compound & system & method & result \\
\hline
the reactant complex of the gas-phase protolysis Ru(acac)2(CO)2 + N2H4 → Ru(NH2NH)(acac)(CO)2 + Hacac & singlet; Hacac: acetylacetone (enol), acac: acetylacetonate & ωB97X-D3(BJ) & ruthenium–oxygen distance for the bond that the reaction cleaves 2.08 Å; bond order (Mayer) of the Ru–O bond broken on going from reactants to products 0.43; hydrogen–nitrogen distance for the bond that the reaction cleaves 1.03 Å; bond order (Mayer) of the H–N bond broken on going from reactants to products 0.93; Ru-N bond distance (bond that forms during the reaction) 2.09 Å; MBO(Ru–N) for the bond formed during the reaction 0.70 \\
transition state of the gas-phase protolysis Ru(acac)2(CO)2 + HCl → Ru(acac)Cl(CO)2 + Hacac & singlet path; Hacac: acetylacetone (enol), acac: acetylacetonate & ωB97X-V & distance between the Ru and O atoms of the bond being broken 2.17 Å; Mayer bond order of the breaking Ru–O bond 0.44; distance between the H and Cl atoms of the bond being broken 1.78 Å; Mayer bond order of the breaking H–Cl bond 0.32; d(Ru–Cl) of the forming bond 3.09 Å; Mayer bond order of the forming Ru-Cl bond 0.32 \\